AM05 run on CoNiAu2Sn8 in I4/mmm (remark: doubtful: it includes the strain energy of another functional's geometry) finished: alloy formation enthalpy from the P4/mmm parent compounds CoAuSn4 and NiAuSn4 = -0.920 meV atom⁻¹